DFT results

Within r2SCAN+rVV10, the P21/c monoclinic phase of Hf0.5Zr0.5O2 with Sm dopants at 12.5% of cation sites and charge-neutralizing O vacancies at 3.12% of sites (σ = 0, single SQS configuration, Hf14Zr14Sm4O62) (remark: not checked against measurements) is found to have a shortest pseudocubic lattice parameter of 5.171 Å, a bpc (apc ≤ bpc ≤ cpc) of 5.238 Å and a longest pseudocubic axis of 5.319 Å. Mn-substituted Pbca ZrO2 (antipolar orthorhombic), Mn/(all cations) = 9.38%, compensating O vacancy site fraction = 4.69% (σ = 0, single SQS configuration, Zr29Mn3O61) was studied in GGA-PBEsol (remark: not checked against measurements), where its shortest pseudocubic lattice parameter equals 5.049 Å, its bpc (apc ≤ bpc ≤ cpc) equals 5.115 Å and its longest pseudocubic axis equals 5.182 Å. germanium-doped Hf0.5Zr0.5O2, monoclinic P21/c polymorph, 6.25% cation-site doping (εxx = εyy = +1% referred to the polar phase's (001) plane, this phase's own lowest-energy orientation, one SQS realization, Hf15Zr15Ge2O64) was studied in GGA-PBEsol (remark: not checked against measurements), where its shortest pseudocubic lattice parameter equals 5.064 Å, its bpc (apc ≤ bpc ≤ cpc) equals 5.136 Å and its longest pseudocubic axis equals 5.320 Å. Within GGA-PBEsol, tetragonal (P42/nmc) HfO2 with Mg on 6.25% of the cation sites and compensating vacancies on 3.12% of the O sites (clamped to the polar phase's (001) plane at 0% biaxial strain, in its own lowest orientation, one quasi-random Hf30Mg2O62 cell) (remark: not checked against measurements; the tetragonal cell is distorted, and is tetragonal only on average) is found to have a shortest pseudocubic lattice parameter of 5.023 Å, a bpc (apc ≤ bpc ≤ cpc) of 5.053 Å and a longest pseudocubic axis of 5.203 Å. Within GGA-PBEsol, carbon-doped ZrO2, monoclinic P21/c polymorph, 12.5% cation-site doping (σ = 0, single SQS configuration, Zr28C4O64) (remark: not checked against measurements) is found to have a shortest pseudocubic lattice parameter of 5.145 Å, a bpc (apc ≤ bpc ≤ cpc) of 5.202 Å and a longest pseudocubic axis of 5.335 Å. Within r2SCAN+rVV10, antipolar orthorhombic (Pbca) ZrO2 with Sn on 3.12% of cation sites and uncompensated O vacancies on 3.12% of O sites (σ = 0, single SQS configuration, Zr31SnO62) (remark: not checked against measurements) is found to have a shortest pseudocubic lattice parameter of 5.014 Å, a bpc (apc ≤ bpc ≤ cpc) of 5.101 Å and a longest pseudocubic axis of 5.266 Å. Within GGA-PBEsol, the tetragonal (P42/nmc) phase of HfO2 doped with Mg on 3.12% of cation sites, with 1.56% of the O sites vacant for charge compensation (εxx = εyy = -1% referred to the polar phase's (111) plane, this phase's own lowest-energy orientation, one SQS realization, Hf31MgO63) (remark: not checked against measurements; the tetragonal cell is distorted, and is tetragonal only on average) is found to have a shortest pseudocubic lattice parameter of 5.069 Å, a bpc (apc ≤ bpc ≤ cpc) of 5.069 Å and a longest pseudocubic axis of 5.123 Å. Within GGA-PBEsol, the P21/c monoclinic phase of HfO2 with Mg dopants at 9.38% of cation sites and charge-neutralizing O vacancies at 4.69% of sites (σ = 0, single SQS configuration, Hf29Mg3O61) (remark: not checked against measurements) is found to have a shortest pseudocubic lattice parameter of 5.112 Å, a bpc (apc ≤ bpc ≤ cpc) of 5.129 Å and a longest pseudocubic axis of 5.269 Å. the P21/c monoclinic phase of Hf0.5Zr0.5O2 with Ho dopants at 6.25% of cation sites and charge-neutralizing O vacancies at 1.56% of sites (σ = 0, single SQS configuration, Hf15Zr15Ho2O63) was studied in HSE06 (remark: not checked against measurements), where its shortest pseudocubic lattice parameter equals 5.170 Å, its bpc (apc ≤ bpc ≤ cpc) equals 5.196 Å and its longest pseudocubic axis equals 5.334 Å. tellurium-doped HfO2, monoclinic P21/c polymorph, 6.25% cation-site doping (σ = 0, single SQS configuration, Hf30Te2O64) was studied in r²SCAN (remark: not checked against measurements), where its shortest pseudocubic lattice parameter equals 5.137 Å, its bpc (apc ≤ bpc ≤ cpc) equals 5.186 Å and its longest pseudocubic axis equals 5.328 Å. non-polar orthorhombic (Pbcn) HfO2 (clamped to the polar phase's (001) plane at -2% biaxial strain, in its own lowest orientation) was studied in r²SCAN (remark: not checked against measurements), where its shortest pseudocubic lattice parameter equals 4.929 Å, its bpc (apc ≤ bpc ≤ cpc) equals 5.142 Å and its longest pseudocubic axis equals 5.750 Å. the tetragonal (P42/nmc) phase of Hf0.5Zr0.5O2 doped with Ca on 3.12% of cation sites, with 1.56% of the O sites vacant for charge compensation (εxx = εyy = 0% referred to the polar phase's (111) plane, this phase's own lowest-energy orientation, one SQS realization, Zr16Hf15CaO63) was studied in r2SCAN+rVV10 (remark: not checked against measurements), where its shortest pseudocubic lattice parameter equals 5.070 Å, its bpc (apc ≤ bpc ≤ cpc) equals 5.071 Å and its longest pseudocubic axis equals 5.190 Å. HfO2, tetragonal, S.G. P42/nmc, cation sites 9.38% La and 9.38% P (σ = 0, single SQS configuration, Hf26La3P3O64) was studied in GGA-PBEsol (remark: not checked against measurements; the tetragonal cell is distorted, and is tetragonal only on average), where its shortest pseudocubic lattice parameter equals 5.123 Å, its bpc (apc ≤ bpc ≤ cpc) equals 5.131 Å and its longest pseudocubic axis equals 5.197 Å. Within r2SCAN+rVV10, Sr-substituted Pbca HfO2 (antipolar orthorhombic), Sr/(all cations) = 3.12%, compensating O vacancy site fraction = 1.56% (εxx = εyy = +2% referred to the polar phase's (111) plane, this phase's own lowest-energy orientation, one SQS realization, Hf31SrO63) (remark: not checked against measurements) is found to have a shortest pseudocubic lattice parameter of 5.061 Å, a bpc (apc ≤ bpc ≤ cpc) of 5.109 Å and a longest pseudocubic axis of 5.281 Å. the tetragonal polymorph of ZrO2 (P42/nmc) with germanium replacing 6.25% of the host cations (εxx = εyy = -3% referred to the polar phase's (111) plane, this phase's own lowest-energy orientation, one SQS realization, Zr30Ge2O64) was studied in r²SCAN (remark: not checked against measurements; the tetragonal cell is distorted, and is tetragonal only on average), where its shortest pseudocubic lattice parameter equals 5.070 Å, its bpc (apc ≤ bpc ≤ cpc) equals 5.078 Å and its longest pseudocubic axis equals 5.288 Å. Within GGA-PBEsol, Al,Ga-codoped t-Hf0.5Zr0.5O2 (P42/nmc) with 6.25% Al and 6.25% Ga on the cation sublattice and 3.12% of O sites vacant for charge compensation (σ = 0, single SQS configuration, Hf14Zr14Al2Ga2O62) (remark: not checked against measurements; the tetragonal cell is distorted, and is tetragonal only on average) is found to have a shortest pseudocubic lattice parameter of 5.032 Å, a bpc (apc ≤ bpc ≤ cpc) of 5.074 Å and a longest pseudocubic axis of 5.193 Å. Within r2SCAN+rVV10, gallium-doped Hf0.5Zr0.5O2 in the polar Pca2_1 phase, Ga on 6.25% of cation sites with compensating V_O on 1.56% of O sites (εxx = εyy = -1% referred to the polar phase's (001) plane, this phase's own lowest-energy orientation, one SQS realization, Hf15Zr15Ga2O63) (remark: not checked against measurements) is found to have a shortest pseudocubic lattice parameter of 4.977 Å, a bpc (apc ≤ bpc ≤ cpc) of 5.091 Å and a longest pseudocubic axis of 5.191 Å. Within GGA-PBEsol, antipolar orthorhombic (Pbca) Hf0.5Zr0.5O2 with Gd on 6.25% of the cation sites, Ga on 6.25% of the cation sites and compensating vacancies on 3.12% of the O sites (stress-free, one quasi-random Hf14Zr14Gd2Ga2O62 cell) (remark: not checked against measurements) is found to have a shortest pseudocubic lattice parameter of 5.031 Å, a bpc (apc ≤ bpc ≤ cpc) of 5.091 Å and a longest pseudocubic axis of 5.230 Å. Within HSE06, Al,Ge-codoped t-ZrO2 (P42/nmc) with 12.5% Al and 6.25% Ge on the cation sublattice and 3.12% of O sites vacant for charge compensation (σ = 0, single SQS configuration, Zr26Al4Ge2O62) (remark: not checked against measurements; the tetragonal cell is distorted, and is tetragonal only on average) is found to have a shortest pseudocubic lattice parameter of 5.036 Å, a bpc (apc ≤ bpc ≤ cpc) of 5.040 Å and a longest pseudocubic axis of 5.188 Å. Within LDA, the tetragonal (P42/nmc) phase of HfO2 doped with Ca on 3.12% of cation sites, with 1.56% of the O sites vacant for charge compensation (σ = 0, single SQS configuration, Hf31CaO63) (remark: not checked against measurements) is found to have a shortest pseudocubic lattice parameter of 5.014 Å, a bpc (apc ≤ bpc ≤ cpc) of 5.014 Å and a longest pseudocubic axis of 5.094 Å. the tetragonal polymorph of HfO2 (P42/nmc) with silicon replacing 6.25% of the host cations (εxx = εyy = 0% referred to the polar phase's (111) plane, this phase's own lowest-energy orientation, one SQS realization, Hf30Si2O64) was studied in LDA (remark: not checked against measurements; the tetragonal cell is distorted, and is tetragonal only on average), where its shortest pseudocubic lattice parameter equals 5.007 Å, its bpc (apc ≤ bpc ≤ cpc) equals 5.024 Å and its longest pseudocubic axis equals 5.145 Å. Within r²SCAN, Ti-doped Pbcn HfO2 (25 cat.% Ti) (σ = 0, single SQS configuration, Hf24Ti8O64) (remark: not checked against measurements) is found to have a shortest pseudocubic lattice parameter of 4.826 Å, a bpc (apc ≤ bpc ≤ cpc) of 5.134 Å and a longest pseudocubic axis of 5.683 Å. Within LDA, the tetragonal (P42/nmc) phase of ZrO2 doped with Sb on 6.25% of cation sites, with 1.56% of the O sites vacant for charge compensation (σ = 0, single SQS configuration, Zr30Sb2O63) (remark: not checked against measurements) is found to have a shortest pseudocubic lattice parameter of 5.047 Å, a bpc (apc ≤ bpc ≤ cpc) of 5.053 Å and a longest pseudocubic axis of 5.120 Å. monoclinic (P21/c) Hf0.5Zr0.5O2 with Ga on 3.12% and Sc on 3.12% of cation sites and compensating vacancies on 1.56% of O sites (σ = 0, single SQS configuration, Hf15Zr15GaScO63) was studied in GGA-PBEsol (remark: not checked against measurements), where its shortest pseudocubic lattice parameter equals 5.116 Å, its bpc (apc ≤ bpc ≤ cpc) equals 5.179 Å and its longest pseudocubic axis equals 5.274 Å. Within HSE06, the P21/c monoclinic phase of Hf0.5Zr0.5O2 with Gd dopants at 6.25% of cation sites and charge-neutralizing O vacancies at 1.56% of sites (σ = 0, single SQS configuration, Hf15Zr15Gd2O63) (remark: not checked against measurements) is found to have a shortest pseudocubic lattice parameter of 5.176 Å, a bpc (apc ≤ bpc ≤ cpc) of 5.199 Å and a longest pseudocubic axis of 5.340 Å. titanium-doped HfO2, monoclinic P21/c polymorph, 6.25% cation-site doping (εxx = εyy = +3% referred to the polar phase's (001) plane, this phase's own lowest-energy orientation, one SQS realization, Hf30Ti2O64) was studied in LDA (remark: not checked against measurements), where its shortest pseudocubic lattice parameter equals 5.014 Å, its bpc (apc ≤ bpc ≤ cpc) equals 5.107 Å and its longest pseudocubic axis equals 5.325 Å. Within r2SCAN+rVV10, antipolar Pbca HfO2 co-doped with 6.25% Al and 3.12% Ti on the cation sublattice and charge-compensated by 1.56% vacancies on the O sublattice (σ = 0, single SQS configuration, Hf29Al2TiO63) (remark: not checked against measurements) is found to have a shortest pseudocubic lattice parameter of 4.971 Å, a bpc (apc ≤ bpc ≤ cpc) of 5.016 Å and a longest pseudocubic axis of 5.187 Å. Sr-substituted Pbca Hf0.5Zr0.5O2 (antipolar orthorhombic), Sr/(all cations) = 6.25%, compensating O vacancy site fraction = 3.12% (σ = 0, single SQS configuration, Hf15Zr15Sr2O62) was studied in r²SCAN (remark: not checked against measurements), where its shortest pseudocubic lattice parameter equals 5.031 Å, its bpc (apc ≤ bpc ≤ cpc) equals 5.131 Å and its longest pseudocubic axis equals 5.278 Å. Within GGA-PBEsol, tetragonal (P42/nmc) ZrO2 with Y on 12.5% of the cation sites and compensating vacancies on 3.12% of the O sites (clamped to the polar phase's (111) plane at +2% biaxial strain, in its own lowest orientation, one quasi-random Zr28Y4O62 cell) (remark: not checked against measurements; the tetragonal cell is distorted, and is tetragonal only on average) is found to have a shortest pseudocubic lattice parameter of 5.163 Å, a bpc (apc ≤ bpc ≤ cpc) of 5.164 Å and a longest pseudocubic axis of 5.187 Å. Within GGA-PBEsol, tetragonal (P42/nmc) ZrO2 with Al on 12.5% of the cation sites and Mo on 6.25% of the cation sites (stress-free, one quasi-random Zr26Al4Mo2O64 cell) (remark: not checked against measurements; the tetragonal cell is distorted, and is tetragonal only on average) is found to have a shortest pseudocubic lattice parameter of 5.029 Å, a bpc (apc ≤ bpc ≤ cpc) of 5.045 Å and a longest pseudocubic axis of 5.208 Å. Within r2SCAN+rVV10, non-polar orthorhombic (Pbcn) HfO2 with Ba on 3.12% of the cation sites and compensating vacancies on 1.56% of the O sites (clamped to the polar phase's (001) plane at -3% biaxial strain, in its own lowest orientation, one quasi-random Hf31BaO63 cell) (remark: not checked against measurements) is found to have a shortest pseudocubic lattice parameter of 4.869 Å, a bpc (apc ≤ bpc ≤ cpc) of 5.095 Å and a longest pseudocubic axis of 5.787 Å. tetragonal Hf0.5Zr0.5O2 (P42/nmc) with cation sites 6.25% occupied by Y and O sites 1.56% vacant for compensation and 1.56% vacant uncompensated (σ = 0, single SQS configuration, Hf15Zr15Y2O62) was studied in r²SCAN (remark: not checked against measurements; the tetragonal cell is distorted, and is tetragonal only on average), where its shortest pseudocubic lattice parameter equals 5.112 Å, its bpc (apc ≤ bpc ≤ cpc) equals 5.113 Å and its longest pseudocubic axis equals 5.180 Å.